Relaxed structures from a DFT study of interstitial C at the threading edge (a-type) dislocation in SiC (P63mc)

They can include metastable forms and reference structures, such as a clean host or a free molecule. Learned potentials proposed many of the starting structures, and made any amorphous part.

The defect in the perfect supercell (C241Si240), relaxed in r2SCAN:
481
Lattice="15.3883 -15.992 0 15.3883 15.992 0 0 0 10.0766" pbc="T T T"
Si 13.858 -13.303 0.003
Si 16.927 -13.305 0.005
Si 12.305 -10.644 0.002
Si 15.391 -10.638 0.009
Si 18.476 -10.641 0.004
Si 10.768 -7.985 0
Si 13.848 -7.981 0.004
Si 16.931 -7.98 0.004
Si 20.011 -7.984 0.002
Si 12.309 -5.322 0
Si 15.389 -5.321 0.002
Si 18.47 -5.321 0.001
Si 21.548 -5.325 -0.001
Si 13.849 -2.66 -0.001
Si 16.929 -2.66 0
Si 20.009 -2.661 -0.001
Si 4.619 2.67 0.004
Si 7.694 2.665 -0.001
Si 26.166 2.665 0.006
Si 6.159 5.335 0.001
Si 24.622 5.333 -0.001
Si 7.697 7.996 -0.001
Si 13.836 13.294 0.002
C 15.432 15.514 1.696
C 13.794 -13.173 1.881
C 16.972 -13.226 1.894
C 12.282 -10.6 1.889
C 15.393 -10.616 1.9
C 18.493 -10.612 1.891
C 7.694 -7.995 1.886
C 10.761 -7.971 1.888
C 13.846 -7.972 1.893
C 16.933 -7.972 1.893
C 20.015 -7.976 1.89
C 6.155 -5.333 1.883
C 9.228 -5.321 1.886
C 12.308 -5.318 1.889
C 15.389 -5.317 1.89
C 18.47 -5.318 1.89
C 21.547 -5.323 1.888
C 24.616 -5.34 1.886
C 4.617 -2.67 1.881
C 7.692 -2.662 1.885
C 10.77 -2.66 1.887
C 13.849 -2.659 1.888
C 16.928 -2.659 1.888
C 20.006 -2.66 1.888
C 23.081 -2.665 1.886
C 26.146 -2.684 1.885
C 3.085 0.01 1.883
C 6.157 0.003 1.884
C 9.232 0.002 1.886
C 12.31 0.001 1.887
C 15.389 0.002 1.887
C 18.468 0.002 1.887
C 21.544 0.001 1.886
C 24.615 -0.001 1.885
C 27.668 -0.022 1.868
C 4.615 2.672 1.893
C 7.692 2.665 1.888
C 10.771 2.662 1.886
C 13.85 2.662 1.886
C 16.93 2.662 1.886
C 20.009 2.663 1.886
C 23.089 2.664 1.887
C 26.173 2.665 1.895
C 6.159 5.336 1.889
C 9.231 5.323 1.887
C 12.31 5.321 1.885
C 15.39 5.322 1.884
C 18.469 5.323 1.884
C 21.547 5.326 1.885
C 24.621 5.335 1.888
C 7.694 7.995 1.888
C 10.764 7.976 1.885
C 13.847 7.978 1.882
C 16.929 7.981 1.881
C 20.01 7.982 1.883
C 12.289 10.615 1.883
C 15.385 10.633 1.878
C 18.478 10.626 1.877
C 13.789 13.24 1.888
C 16.956 13.237 1.865
C 14.904 -15.4 2.372
Si 16.965 -11.464 2.527
Si 13.81 -11.444 2.526
Si 9.232 -8.879 2.519
Si 21.546 -8.878 2.521
Si 12.295 -8.843 2.523
Si 15.391 -8.846 2.526
Si 18.48 -8.848 2.524
Si 7.694 -6.218 2.516
Si 10.765 -6.202 2.52
Si 13.848 -6.199 2.522
Si 16.93 -6.199 2.522
Si 20.01 -6.204 2.521
Si 23.081 -6.22 2.518
Si 6.157 -3.556 2.514
Si 24.614 -3.562 2.517
Si 9.23 -3.547 2.517
Si 12.309 -3.544 2.519
Si 15.389 -3.543 2.52
Si 18.468 -3.544 2.52
Si 21.545 -3.548 2.518
Si 1.627 -1.003 2.48
Si 4.626 -0.889 2.515
Si 7.695 -0.886 2.517
Si 10.771 -0.885 2.518
Si 13.85 -0.884 2.518
Si 16.929 -0.884 2.518
Si 20.007 -0.885 2.518
Si 23.082 -0.888 2.517
Si 26.147 -0.903 2.508
Si 29.194 -0.943 2.523
Si 3.072 1.794 2.532
Si 6.154 1.78 2.52
Si 9.232 1.777 2.518
Si 12.311 1.777 2.518
Si 15.39 1.777 2.517
Si 18.47 1.777 2.517
Si 21.549 1.777 2.517
Si 24.631 1.776 2.517
Si 27.731 1.767 2.522
Si 7.694 4.441 2.519
Si 10.771 4.438 2.517
Si 13.85 4.437 2.516
Si 16.929 4.437 2.516
Si 20.009 4.439 2.516
Si 23.086 4.44 2.517
Si 26.16 4.449 2.52
Si 4.623 4.455 2.522
Si 9.229 7.098 2.518
Si 12.307 7.096 2.515
Si 15.388 7.097 2.514
Si 18.469 7.098 2.514
Si 21.547 7.101 2.516
Si 10.759 9.748 2.516
Si 13.841 9.753 2.51
Si 16.927 9.755 2.51
Si 20.012 9.754 2.513
Si 12.28 12.384 2.512
Si 15.366 12.41 2.504
Si 18.486 12.39 2.506
Si 15.387 -13.777 2.656
C 13.844 -11.515 4.424
C 16.939 -11.513 4.424
C 9.235 -8.881 4.413
C 12.307 -8.864 4.418
C 15.39 -8.861 4.42
C 18.471 -8.863 4.419
C 21.543 -8.88 4.415
C 7.695 -6.218 4.411
C 10.769 -6.208 4.414
C 13.849 -6.204 4.417
C 16.929 -6.204 4.417
C 20.007 -6.208 4.415
C 23.08 -6.22 4.413
C 6.155 -3.554 4.409
C 24.618 -3.559 4.412
C 9.231 -3.548 4.412
C 12.309 -3.545 4.414
C 15.389 -3.544 4.415
C 18.468 -3.545 4.414
C 21.545 -3.549 4.413
C 1.536 -0.89 4.373
C 4.615 -0.888 4.409
C 7.692 -0.886 4.411
C 10.77 -0.885 4.412
C 13.85 -0.884 4.413
C 16.929 -0.884 4.413
C 20.008 -0.885 4.413
C 23.086 -0.888 4.412
C 26.162 -0.894 4.408
C 29.236 -0.93 4.423
C 3.075 1.789 4.424
C 6.154 1.779 4.414
C 9.231 1.778 4.413
C 12.31 1.777 4.412
C 15.39 1.778 4.412
C 18.47 1.778 4.412
C 21.55 1.777 4.412
C 24.63 1.776 4.412
C 27.721 1.775 4.418
C 7.692 4.442 4.414
C 10.77 4.439 4.412
C 13.85 4.439 4.411
C 16.93 4.439 4.41
C 20.009 4.44 4.411
C 23.088 4.442 4.412
C 26.166 4.447 4.415
C 4.617 4.451 4.418
C 9.229 7.102 4.412
C 12.308 7.1 4.41
C 15.389 7.1 4.408
C 18.469 7.101 4.409
C 21.547 7.104 4.41
C 10.764 9.759 4.411
C 13.846 9.761 4.406
C 16.929 9.762 4.405
C 20.009 9.766 4.407
C 12.297 12.414 4.407
C 15.386 12.422 4.401
C 18.47 12.427 4.399
C 15.409 -14.122 4.508
Si 15.38 -15.981 5.008
Si 12.303 -10.639 5.047
Si 15.39 -10.634 5.047
Si 18.478 -10.635 5.048
Si 7.695 -7.995 5.035
Si 10.768 -7.983 5.04
Si 13.848 -7.978 5.043
Si 16.931 -7.977 5.043
Si 20.011 -7.982 5.041
Si 6.155 -5.333 5.033
Si 9.23 -5.324 5.037
Si 12.309 -5.32 5.039
Si 15.389 -5.319 5.04
Si 18.469 -5.32 5.04
Si 21.547 -5.325 5.038
Si 24.62 -5.335 5.036
Si 4.615 -2.669 5.03
Si 7.692 -2.663 5.035
Si 10.77 -2.66 5.037
Si 13.849 -2.659 5.038
Si 16.929 -2.658 5.038
Si 20.008 -2.66 5.037
Si 23.085 -2.665 5.036
Si 26.16 -2.674 5.032
Si 3.073 0.002 5.025
Si 6.154 0.001 5.036
Si 9.231 0.002 5.036
Si 12.31 0.002 5.037
Si 15.39 0.003 5.037
Si 18.47 0.002 5.037
Si 21.549 0.001 5.036
Si 24.628 -0.003 5.034
Si 27.709 -0.013 5.031
Si 4.621 2.673 5.041
Si 7.694 2.666 5.037
Si 10.771 2.664 5.036
Si 13.85 2.664 5.035
Si 16.93 2.664 5.035
Si 20.01 2.664 5.035
Si 23.09 2.664 5.036
Si 26.17 2.665 5.034
Si 6.158 5.336 5.04
Si 9.232 5.328 5.037
Si 12.31 5.326 5.035
Si 15.39 5.325 5.034
Si 18.469 5.326 5.034
Si 21.548 5.328 5.035
Si 24.624 5.333 5.037
Si 7.695 7.997 5.038
Si 10.769 7.987 5.035
Si 13.849 7.987 5.032
Si 16.929 7.987 5.031
Si 20.008 7.99 5.033
Si 12.304 10.645 5.033
Si 15.387 10.648 5.026
Si 18.467 10.651 5.029
Si 13.84 13.295 5.032
Si 16.924 13.315 5.012
Si 13.835 -13.29 5.074
Si 16.961 -13.279 5.085
C 12.309 -10.649 6.934
C 15.391 -10.646 6.935
C 18.473 -10.647 6.936
C 7.695 -7.995 6.924
C 10.77 -7.987 6.928
C 13.849 -7.985 6.931
C 16.93 -7.984 6.932
C 20.009 -7.986 6.929
C 6.155 -5.332 6.922
C 9.231 -5.326 6.925
C 12.309 -5.323 6.927
C 15.389 -5.322 6.929
C 18.469 -5.323 6.928
C 21.547 -5.326 6.926
C 24.622 -5.334 6.924
C 4.615 -2.667 6.919
C 7.691 -2.663 6.923
C 10.77 -2.662 6.925
C 13.849 -2.661 6.926
C 16.929 -2.66 6.927
C 20.008 -2.661 6.926
C 23.086 -2.664 6.925
C 26.161 -2.671 6.922
C 0.006 0 6.912
C 3.076 0.001 6.917
C 6.153 0.001 6.923
C 9.231 0.001 6.925
C 12.31 0.001 6.925
C 15.39 0.001 6.925
C 18.469 0.001 6.925
C 21.549 0.001 6.925
C 24.627 -0.001 6.923
C 27.706 -0.003 6.926
C 4.619 2.672 6.93
C 7.694 2.666 6.926
C 10.771 2.663 6.925
C 13.85 2.663 6.924
C 16.93 2.663 6.924
C 20.009 2.664 6.924
C 23.088 2.665 6.925
C 26.166 2.668 6.924
C 6.157 5.334 6.928
C 9.232 5.327 6.925
C 12.31 5.325 6.923
C 15.39 5.324 6.922
C 18.469 5.326 6.922
C 21.547 5.328 6.924
C 24.623 5.333 6.926
C 7.695 7.996 6.926
C 10.77 7.987 6.924
C 13.849 7.986 6.92
C 16.929 7.987 6.919
C 20.008 7.99 6.921
C 12.308 10.647 6.921
C 15.388 10.648 6.915
C 18.469 10.652 6.916
C 13.842 13.302 6.912
C 16.934 13.315 6.898
C 13.846 -13.31 6.954
C 16.943 -13.304 6.956
Si 3.074 -1.78 7.544
Si 1.546 0.899 7.548
Si 15.389 8.873 7.55
Si 18.467 8.875 7.55
Si 16.927 11.535 7.54
Si 15.385 14.185 7.512
Si 12.303 -12.426 7.57
Si 15.392 -12.421 7.57
Si 18.48 -12.421 7.575
Si 10.768 -9.763 7.56
Si 13.848 -9.76 7.564
Si 16.932 -9.759 7.565
Si 20.013 -9.761 7.561
Si 9.23 -7.102 7.557
Si 12.308 -7.098 7.56
Si 15.389 -7.097 7.562
Si 18.471 -7.097 7.561
Si 21.549 -7.101 7.559
Si 4.614 -4.446 7.55
Si 7.691 -4.44 7.554
Si 10.769 -4.437 7.557
Si 13.849 -4.436 7.559
Si 16.929 -4.435 7.559
Si 20.009 -4.437 7.558
Si 23.087 -4.44 7.557
Si 26.162 -4.449 7.554
Si 6.152 -1.777 7.553
Si 9.23 -1.775 7.555
Si 12.309 -1.774 7.557
Si 15.389 -1.774 7.557
Si 18.469 -1.774 7.557
Si 21.548 -1.775 7.556
Si 24.626 -1.778 7.555
Si 27.703 -1.787 7.552
Si 4.616 0.892 7.553
Si 7.693 0.889 7.556
Si 10.771 0.888 7.556
Si 13.85 0.888 7.556
Si 16.93 0.888 7.556
Si 20.009 0.888 7.556
Si 23.089 0.888 7.555
Si 26.166 0.889 7.555
Si 29.24 0.891 7.56
Si 12.311 3.55 7.555
Si 15.39 3.549 7.554
Si 6.159 3.558 7.56
Si 9.233 3.552 7.557
Si 18.47 3.55 7.554
Si 21.549 3.552 7.555
Si 24.626 3.554 7.557
Si 7.697 6.22 7.558
Si 10.772 6.213 7.555
Si 13.85 6.211 7.553
Si 16.929 6.212 7.553
Si 20.008 6.214 7.553
Si 23.084 6.219 7.556
Si 9.235 8.882 7.556
Si 12.309 8.873 7.553
Si 21.543 8.883 7.553
Si 13.847 11.531 7.553
C 26.161 -4.451 9.449
C 4.614 -4.447 9.445
C 7.691 -4.44 9.449
C 3.073 -1.78 9.443
C 6.152 -1.776 9.447
C 9.23 -1.775 9.45
C 24.625 -1.778 9.45
C 27.701 -1.789 9.444
C 1.548 0.902 9.45
C 4.616 0.892 9.449
C 23.088 0.888 9.45
C 26.169 0.89 9.447
C 12.31 3.548 9.45
C 15.39 3.547 9.449
C 18.469 3.549 9.449
C 21.549 3.551 9.45
C 10.771 6.21 9.449
C 13.85 6.208 9.447
C 16.929 6.209 9.447
C 20.008 6.212 9.448
C 12.308 8.866 9.446
C 15.388 8.867 9.444
C 18.468 8.87 9.443
C 21.543 8.883 9.448
C 13.844 11.522 9.444
C 16.93 11.523 9.433
C 15.387 14.148 9.388
C 12.31 -12.427 9.459
C 15.394 -12.417 9.462
C 18.473 -12.423 9.465
C 10.768 -9.762 9.452
C 13.849 -9.759 9.459
C 16.932 -9.758 9.459
C 20.013 -9.761 9.454
C 9.229 -7.101 9.45
C 12.308 -7.098 9.454
C 15.39 -7.098 9.456
C 18.471 -7.098 9.455
C 21.549 -7.102 9.452
C 10.769 -4.437 9.451
C 13.849 -4.436 9.453
C 16.929 -4.436 9.453
C 20.009 -4.437 9.452
C 23.086 -4.441 9.451
C 12.309 -1.775 9.451
C 15.389 -1.775 9.452
C 18.468 -1.775 9.451
C 21.547 -1.775 9.451
C 7.693 0.889 9.45
C 10.771 0.887 9.45
C 13.85 0.886 9.45
C 16.929 0.887 9.45
C 20.009 0.888 9.45
C 29.261 0.883 9.472
C 6.156 3.557 9.454
C 9.232 3.55 9.451
C 24.627 3.555 9.453
C 7.697 6.219 9.452
C 23.083 6.22 9.45
C 9.235 8.88 9.45
Si 15.425 15.915 9.958
Si 7.694 -7.995 10.074
Si 6.154 -5.333 10.071
Si 9.23 -5.325 10.074
Si 24.622 -5.335 10.075
Si 4.615 -2.669 10.068
Si 7.691 -2.663 10.072
Si 10.77 -2.661 10.075
Si 23.086 -2.664 10.075
Si 26.161 -2.674 10.074
Si 3.081 0 10.069
Si 6.155 0.001 10.072
Si 9.232 0.001 10.074
Si 12.31 0.001 10.075
Si 15.39 0.001 10.075
Si 18.469 0.001 10.075
Si 21.549 0.001 10.074
Si 24.628 -0.001 10.074
Si 27.7 -0.015 10.075
Si 10.771 2.663 10.074
Si 13.85 2.662 10.074
Si 16.93 2.662 10.073
Si 20.009 2.663 10.074
Si 23.088 2.664 10.075
Si 9.233 5.326 10.075
Si 12.311 5.323 10.073
Si 15.39 5.323 10.072
Si 18.469 5.324 10.072
Si 21.547 5.327 10.073
Si 10.77 7.985 10.074
Si 13.848 7.983 10.07
Si 16.928 7.984 10.069
Si 20.007 7.987 10.071
Si 12.305 10.64 10.073
Si 15.385 10.642 10.067
Si 18.469 10.643 10.065
Si 16.932 13.292 10.052

The defect in the perfect supercell (C241Si240, charge +1, net moment 1 μB), relaxed in r2SCAN:
481
Lattice="15.3883 -15.992 0 15.3883 15.992 0 0 0 10.0766" pbc="T T T"
Si 6.168 -5.354 0.005
Si 9.237 -5.334 0
Si 24.616 -5.335 -0.001
Si 4.652 -2.724 0.009
Si 7.703 -2.673 0.006
Si 10.773 -2.663 0.001
Si 26.148 -2.676 0.002
Si 6.171 -0.008 0.009
Si 9.236 -0.002 0.003
Si 12.31 0.001 0
Si 24.618 -0.002 0
Si 27.681 -0.012 0.003
Si 7.694 2.667 0.001
Si 10.77 2.664 0
Si 13.848 2.663 0
Si 16.927 2.663 -0.001
Si 20.007 2.663 -0.001
Si 12.308 5.324 0
Si 15.387 5.323 0
Si 18.467 5.323 0
Si 21.547 5.325 -0.001
Si 10.765 7.984 -0.001
Si 13.845 7.981 0.001
Si 16.927 7.98 0.002
Si 20.009 7.982 0.002
Si 23.088 7.986 0
Si 12.294 10.632 0.003
Si 15.382 10.632 0.004
Si 18.47 10.633 0.006
Si 13.805 13.254 0.004
Si 16.923 13.27 0.008
Si 3.248 -0.183 0.146
Si 15.214 15.781 0.113
C 16.933 -13.326 1.845
C 13.852 -13.326 1.875
C 12.314 -10.659 1.88
C 15.384 -10.643 1.867
C 18.474 -10.64 1.869
C 7.698 -8.002 1.888
C 10.774 -7.996 1.885
C 13.847 -7.985 1.879
C 16.927 -7.981 1.877
C 20.008 -7.983 1.88
C 6.161 -5.343 1.893
C 9.235 -5.333 1.889
C 12.309 -5.325 1.885
C 15.387 -5.321 1.883
C 18.467 -5.32 1.882
C 21.544 -5.324 1.885
C 24.618 -5.334 1.888
C 4.627 -2.684 1.9
C 7.697 -2.671 1.895
C 10.771 -2.664 1.889
C 13.848 -2.66 1.886
C 16.927 -2.659 1.885
C 20.005 -2.66 1.886
C 23.082 -2.664 1.887
C 26.155 -2.672 1.891
C 6.163 -0.007 1.898
C 9.234 -0.001 1.891
C 12.31 0.001 1.888
C 15.388 0.003 1.887
C 18.466 0.003 1.887
C 21.544 0.002 1.887
C 24.62 -0.001 1.888
C 27.692 -0.008 1.891
C 4.619 2.669 1.88
C 7.692 2.665 1.889
C 10.769 2.664 1.889
C 13.848 2.664 1.888
C 16.927 2.665 1.888
C 20.007 2.665 1.888
C 23.086 2.664 1.887
C 26.165 2.664 1.885
C 6.154 5.335 1.881
C 9.229 5.328 1.887
C 12.308 5.326 1.888
C 15.387 5.326 1.889
C 18.467 5.326 1.889
C 21.547 5.327 1.888
C 24.626 5.328 1.886
C 7.693 7.997 1.885
C 10.767 7.989 1.888
C 13.847 7.987 1.89
C 16.927 7.988 1.891
C 20.007 7.988 1.89
C 12.303 10.647 1.891
C 15.385 10.648 1.893
C 18.468 10.649 1.894
C 13.837 13.304 1.895
C 16.926 13.309 1.893
C 3.12 -0.039 1.981
C 15.357 15.953 1.956
Si 15.378 -14.217 2.495
Si 13.851 -11.542 2.507
Si 16.93 -11.515 2.489
Si 9.237 -8.887 2.518
Si 12.312 -8.879 2.513
Si 15.387 -8.863 2.508
Si 18.468 -8.861 2.509
Si 21.543 -8.878 2.514
Si 7.701 -6.228 2.522
Si 10.775 -6.218 2.518
Si 13.849 -6.208 2.514
Si 16.927 -6.204 2.513
Si 20.005 -6.206 2.514
Si 23.079 -6.218 2.517
Si 6.168 -3.572 2.529
Si 9.239 -3.558 2.522
Si 24.614 -3.558 2.52
Si 12.312 -3.549 2.518
Si 15.388 -3.545 2.516
Si 18.465 -3.544 2.516
Si 21.542 -3.548 2.518
Si 1.541 -0.923 2.548
Si 7.706 -0.894 2.527
Si 10.775 -0.888 2.521
Si 13.85 -0.885 2.519
Si 16.927 -0.883 2.518
Si 20.004 -0.884 2.518
Si 23.079 -0.888 2.519
Si 26.148 -0.895 2.523
Si 3.095 1.777 2.506
Si 6.16 1.775 2.521
Si 9.234 1.776 2.521
Si 12.31 1.777 2.52
Si 15.388 1.778 2.519
Si 18.466 1.778 2.519
Si 21.545 1.777 2.518
Si 24.622 1.776 2.518
Si 27.697 1.774 2.516
Si 7.693 4.443 2.517
Si 10.77 4.44 2.519
Si 13.848 4.439 2.52
Si 16.927 4.439 2.52
Si 20.007 4.439 2.52
Si 23.085 4.44 2.518
Si 26.163 4.442 2.515
Si 4.618 4.453 2.51
Si 9.229 7.105 2.518
Si 12.306 7.101 2.52
Si 15.387 7.1 2.521
Si 18.467 7.1 2.521
Si 21.547 7.101 2.52
Si 10.763 9.763 2.521
Si 13.843 9.76 2.523
Si 16.927 9.76 2.524
Si 20.01 9.76 2.524
Si 12.295 12.418 2.526
Si 15.38 12.418 2.527
Si 18.473 12.419 2.529
Si 4.662 -0.921 2.571
Si 29.196 -0.922 2.556
C 15.393 -14.215 4.386
C 13.854 -11.547 4.403
C 16.928 -11.513 4.363
C 9.237 -8.887 4.412
C 12.314 -8.882 4.407
C 15.387 -8.866 4.4
C 18.467 -8.865 4.4
C 21.541 -8.881 4.408
C 7.698 -6.224 4.416
C 10.774 -6.218 4.412
C 13.849 -6.209 4.408
C 16.927 -6.205 4.406
C 20.005 -6.208 4.408
C 23.079 -6.218 4.412
C 6.16 -3.563 4.422
C 9.235 -3.555 4.417
C 24.618 -3.556 4.414
C 12.31 -3.549 4.413
C 15.388 -3.545 4.41
C 18.466 -3.545 4.41
C 21.543 -3.548 4.411
C 1.538 -0.904 4.426
C 4.635 -0.905 4.444
C 7.696 -0.891 4.422
C 10.771 -0.887 4.416
C 13.848 -0.884 4.413
C 16.927 -0.883 4.412
C 20.005 -0.884 4.412
C 23.082 -0.887 4.413
C 26.157 -0.892 4.418
C 29.219 -0.907 4.43
C 3.076 1.78 4.393
C 6.152 1.774 4.416
C 9.23 1.776 4.415
C 12.308 1.778 4.414
C 15.388 1.779 4.413
C 18.467 1.779 4.413
C 21.546 1.778 4.413
C 24.625 1.776 4.412
C 27.704 1.773 4.411
C 4.614 4.446 4.405
C 7.69 4.442 4.412
C 10.768 4.441 4.414
C 13.848 4.441 4.414
C 16.927 4.441 4.414
C 20.007 4.441 4.414
C 23.086 4.441 4.412
C 26.165 4.441 4.409
C 9.228 7.105 4.412
C 12.307 7.103 4.415
C 15.387 7.103 4.416
C 18.467 7.103 4.416
C 21.547 7.104 4.415
C 10.766 9.766 4.415
C 13.846 9.766 4.417
C 16.927 9.766 4.418
C 20.007 9.766 4.418
C 12.303 12.427 4.418
C 15.385 12.429 4.421
C 18.468 12.43 4.423
Si 13.852 -13.325 5.025
Si 16.928 -13.28 4.954
Si 12.312 -10.657 5.03
Si 15.386 -10.638 5.014
Si 18.469 -10.637 5.015
Si 7.697 -8.001 5.038
Si 10.773 -7.995 5.034
Si 13.847 -7.982 5.029
Si 16.927 -7.978 5.027
Si 20.007 -7.981 5.029
Si 23.081 -7.994 5.035
Si 6.16 -5.342 5.042
Si 9.235 -5.333 5.039
Si 12.31 -5.324 5.035
Si 15.387 -5.319 5.032
Si 18.466 -5.319 5.032
Si 21.543 -5.323 5.034
Si 24.617 -5.333 5.037
Si 7.698 -2.67 5.044
Si 10.773 -2.663 5.039
Si 13.849 -2.659 5.036
Si 16.927 -2.658 5.035
Si 20.004 -2.659 5.035
Si 23.08 -2.663 5.037
Si 26.154 -2.671 5.04
Si 3.088 -0.009 5.016
Si 9.236 0 5.042
Si 12.311 0.002 5.038
Si 15.388 0.003 5.037
Si 18.466 0.003 5.037
Si 21.543 0.002 5.037
Si 24.618 0 5.039
Si 27.689 -0.003 5.047
Si 4.617 2.669 5.03
Si 7.694 2.666 5.038
Si 10.771 2.665 5.038
Si 13.849 2.665 5.038
Si 16.927 2.665 5.038
Si 20.006 2.665 5.037
Si 23.084 2.665 5.037
Si 26.161 2.666 5.034
Si 6.155 5.336 5.032
Si 9.231 5.329 5.036
Si 12.309 5.327 5.038
Si 15.388 5.326 5.039
Si 18.467 5.326 5.039
Si 21.546 5.327 5.038
Si 24.624 5.329 5.035
Si 10.768 7.99 5.038
Si 13.847 7.987 5.04
Si 16.927 7.987 5.04
Si 20.007 7.988 5.04
Si 12.304 10.649 5.04
Si 15.385 10.648 5.042
Si 18.468 10.648 5.043
Si 13.839 13.306 5.046
Si 16.926 13.309 5.048
Si 15.374 15.979 5.008
Si 4.624 -2.684 5.053
Si 6.165 -0.001 5.055
C 16.928 -13.23 6.806
C 13.857 -13.328 6.922
C 12.314 -10.659 6.919
C 15.386 -10.631 6.902
C 18.469 -10.629 6.903
C 7.697 -8 6.926
C 10.773 -7.995 6.923
C 13.847 -7.98 6.916
C 16.927 -7.976 6.914
C 20.008 -7.979 6.916
C 23.081 -7.994 6.923
C 6.157 -5.337 6.93
C 9.233 -5.331 6.927
C 12.309 -5.323 6.923
C 15.387 -5.319 6.92
C 18.466 -5.318 6.92
C 21.545 -5.323 6.922
C 24.619 -5.332 6.926
C 4.615 -2.672 6.937
C 7.693 -2.667 6.932
C 10.769 -2.662 6.927
C 13.848 -2.659 6.924
C 16.927 -2.658 6.923
C 20.005 -2.659 6.924
C 23.083 -2.663 6.925
C 26.158 -2.67 6.928
C 3.066 0.005 6.911
C 6.146 0.002 6.943
C 9.228 0.001 6.931
C 12.308 0.002 6.927
C 15.387 0.003 6.925
C 18.466 0.003 6.925
C 21.546 0.002 6.925
C 24.624 0 6.927
C 27.703 -0.001 6.935
C 4.611 2.667 6.926
C 7.69 2.665 6.927
C 10.768 2.664 6.927
C 13.848 2.664 6.926
C 16.927 2.665 6.926
C 20.007 2.665 6.926
C 23.086 2.664 6.925
C 26.165 2.664 6.923
C 6.153 5.334 6.921
C 9.23 5.329 6.925
C 12.308 5.327 6.926
C 15.387 5.326 6.927
C 18.467 5.327 6.927
C 21.547 5.327 6.926
C 24.625 5.329 6.923
C 10.768 7.99 6.926
C 13.847 7.988 6.928
C 16.927 7.988 6.929
C 20.007 7.989 6.928
C 12.305 10.652 6.927
C 15.386 10.651 6.931
C 18.467 10.651 6.932
C 13.844 13.314 6.93
C 16.926 13.314 6.939
C 15.383 15.984 6.9
Si 1.519 0.984 7.301
Si 15.383 -12.399 7.516
Si 18.474 -12.397 7.517
Si 13.844 -9.751 7.542
Si 16.928 -9.746 7.539
Si 20.012 -9.749 7.543
Si 15.386 -7.091 7.549
Si 18.468 -7.091 7.549
Si 15.382 14.195 7.55
Si 12.312 -12.435 7.55
Si 10.772 -9.771 7.553
Si 9.234 -7.109 7.557
Si 12.307 -7.097 7.552
Si 21.547 -7.096 7.552
Si 4.619 -4.457 7.563
Si 7.696 -4.447 7.561
Si 10.771 -4.439 7.557
Si 13.848 -4.434 7.554
Si 16.927 -4.432 7.553
Si 20.006 -4.433 7.554
Si 23.083 -4.438 7.556
Si 26.156 -4.449 7.558
Si 3.075 -1.787 7.556
Si 6.157 -1.782 7.564
Si 9.233 -1.777 7.561
Si 12.309 -1.774 7.558
Si 15.387 -1.772 7.556
Si 18.466 -1.772 7.555
Si 21.544 -1.773 7.556
Si 24.619 -1.777 7.558
Si 27.693 -1.785 7.559
Si 4.6 0.889 7.564
Si 7.692 0.89 7.562
Si 10.77 0.889 7.559
Si 13.848 0.889 7.558
Si 16.927 0.889 7.557
Si 20.005 0.889 7.557
Si 23.083 0.889 7.557
Si 26.159 0.889 7.557
Si 29.246 0.885 7.556
Si 6.156 3.559 7.554
Si 9.232 3.553 7.557
Si 12.309 3.551 7.558
Si 15.388 3.55 7.558
Si 18.467 3.55 7.558
Si 21.545 3.551 7.557
Si 24.623 3.553 7.555
Si 7.695 6.222 7.554
Si 10.77 6.214 7.557
Si 13.848 6.211 7.559
Si 16.927 6.211 7.559
Si 20.007 6.212 7.559
Si 23.085 6.215 7.557
Si 9.232 8.883 7.556
Si 12.306 8.873 7.558
Si 15.386 8.87 7.56
Si 18.467 8.871 7.561
Si 21.546 8.875 7.56
Si 13.843 11.53 7.56
Si 16.926 11.529 7.564
C 1.513 1.383 9.075
C 12.321 -12.444 9.445
C 15.362 -12.358 9.424
C 18.51 -12.344 9.424
C 10.774 -9.774 9.447
C 13.834 -9.741 9.436
C 16.929 -9.741 9.437
C 20.026 -9.734 9.437
C 12.304 -7.095 9.446
C 15.385 -7.091 9.444
C 18.47 -7.09 9.444
C 21.551 -7.092 9.446
C 13.847 -4.434 9.448
C 16.927 -4.433 9.447
C 20.007 -4.434 9.448
C 18.466 -1.773 9.45
C 6.152 3.553 9.448
C 24.627 3.551 9.45
C 7.695 6.22 9.448
C 15.346 14.101 9.447
C 9.234 -7.11 9.451
C 4.627 -4.479 9.458
C 26.157 -4.451 9.453
C 7.695 -4.448 9.456
C 10.769 -4.438 9.451
C 23.084 -4.437 9.45
C 3.103 -1.864 9.455
C 6.157 -1.786 9.46
C 9.232 -1.777 9.455
C 12.308 -1.774 9.452
C 15.387 -1.773 9.45
C 21.545 -1.774 9.45
C 24.62 -1.777 9.452
C 27.692 -1.791 9.456
C 4.592 0.874 9.472
C 7.692 0.888 9.457
C 10.769 0.888 9.453
C 13.848 0.888 9.452
C 16.927 0.888 9.451
C 20.006 0.888 9.451
C 23.085 0.888 9.451
C 26.162 0.887 9.452
C 29.259 0.864 9.463
C 12.308 3.549 9.452
C 15.387 3.549 9.452
C 18.467 3.549 9.452
C 21.547 3.55 9.451
C 9.229 3.551 9.452
C 10.768 6.211 9.451
C 13.847 6.209 9.453
C 16.927 6.209 9.453
C 20.008 6.21 9.453
C 23.087 6.212 9.451
C 9.232 8.881 9.45
C 12.303 8.865 9.453
C 15.386 8.865 9.454
C 18.468 8.866 9.455
C 21.549 8.869 9.454
C 13.832 11.502 9.454
C 16.927 11.513 9.458
C 1.536 0.323 9.846
Si 13.862 -13.324 10.069
Si 16.945 -13.063 10.063
Si 12.312 -10.657 10.068
Si 15.37 -10.592 10.06
Si 18.493 -10.585 10.061
Si 10.773 -7.994 10.072
Si 13.842 -7.971 10.068
Si 16.928 -7.966 10.065
Si 20.015 -7.967 10.068
Si 23.082 -7.993 10.073
Si 12.308 -5.321 10.073
Si 15.387 -5.316 10.071
Si 18.467 -5.316 10.071
Si 21.546 -5.319 10.073
Si 13.849 -2.659 10.074
Si 16.927 -2.658 10.073
Si 20.005 -2.659 10.074
Si 23.08 -2.663 10.075
Si 15.388 0.002 10.075
Si 18.466 0.002 10.075
Si 21.544 0.001 10.075
Si 4.613 2.677 10.074
Si 23.085 2.664 10.075
Si 26.164 2.665 10.074
Si 6.158 5.339 10.069
Si 9.231 5.328 10.075
Si 24.624 5.328 10.074
